Computed values

PBE0-D3(BJ) run on gas-phase reaction SeI2 → SeI + I finished: d_reactant(Se-I), leaving ligand = 2.501 Å, sum of Wiberg-Mayer bond orders to the leaving ligand = 1.00, relaxed force constant of the bond that breaks = 180 N/m, q_Bader(leaving ligand) in the reactant = -0.01 e, non-ZPE-corrected dissociation energy to fragments in their unrelaxed geometries = 199 kJ mol⁻¹